formula  symmetry  case  theory  remark  result
HfNbAlC  P-6m2, hexagonal  P-6m2 ordering, 33% unlike pairs  RPBE  -  computed electronic band gap 0.00 eV
Sn6As3I2Cl  C2/m, monoclinic  at a pressure of 1 GPa  PBE  -  average DOS within approximately ±0.4 eV of the Fermi level 0.149 states/eV per atom
ZnC2Se2  Pc, monoclinic  at a pressure of 2 GPa  LDA  -  computed electronic band gap 0.00 eV
KTi2TaO6  P4mm, tetragonal  -  MACE-MPA-0 (machine-learned potential)  not the ground state; without LO-TO splitting  highest-frequency Γ mode without LO–TO splitting 835 1/cm